DFT results

Task: estimate the r²SCAN result for LaMn3Si2 [No. 191] (spins ferromagnetic).
Answer: DOS within ~0.4 eV of EF 0.699 states/eV per atom, spin polarization P close to the Fermi level -33.14 % and maximum spin magnetic moment on a single atom 2.772 Bohr magnetons